DFT results

monoclinic ScGa2AlO6 (space group Cm) by LDA → formation energy -2.89 eV/atom
rhombohedral Al2NP (space group R3m), (11-20) slab, slab thickness = 7.0 Å by PBEsol (remark: doubtful: it includes the strain energy of another functional's geometry) → surface formation energy 0.59 J/m^2